According to PBEsol on HSE06 bands + SOC, AlAs₂B (space group P4̄m2, No. 115) (-0.8% uniaxial deformation along [001]) (remark: doubtful) has a hole mobility at 300 K (along the stress) of 814.6 cm²/(V s).